First-principles data

formula, space group, case, theory, remark, result
zinc-blende GaSb, F-43m, -, PBE, -, atomic volume 30 Å^3/atom
ZnCd₄Mg₂Se₇, "R3m, #160", +1% uniaxial strain along [0001], PET-OMAD-S (machine-learned potential), -, atomic volume 27 Å^3/atom
Sn₅Ge₃Pb₂, "Cm, #8", -, PET-MAD-S 1.6 (machine-learned potential), -, atomic volume 33 Å^3/atom
Al₃Co, "Pm3̄m, #221", "+3% uniaxial strain along [111], other dimensions held", CHGNet 0.3.0 (machine-learned potential), without LO-TO splitting, highest Γ-point phonon frequency 362 cm-1
TiZrSrBaO₆, "Pmmm, #47", -, rigid-ion Morse (force field), -, atomic volume 13 Å^3/atom
VGaGe₂, "R3m, #160", at 3 GPa, r2SCAN+rVV10, -, theoretical electronic band gap 0.0 eV
Sr2TiPbO6, Amm2, at 6 GPa, PBE, -, conduction-band effective mass 0.53 m_0
Pb2ZrHfO6, R3m, "+1.6% uniaxial strain along [0001], other dimensions held", PET-OMAD-S (machine-learned potential), -, E_strain 2.109 meV/atom; uniaxial stress (tension positive) 2.912 GPa